- hexagonal LuRu3B2 in P6/mmm, no. 191, biaxial ε_∥ = +1.5%, (0001) plane: rSCAN density of states within about 0.2 eV of the Fermi energy 0.621 states/eV per atom